First-principles data

## stibivanite (Sb2VO5) (space group C2/c), ferromagnetic (001) sheets with alternating magnetization
PBEsol results
maximum local spin moment: 0.586 μB
energy relative to the ferromagnetically initialized configuration: -28.31 meV per V atom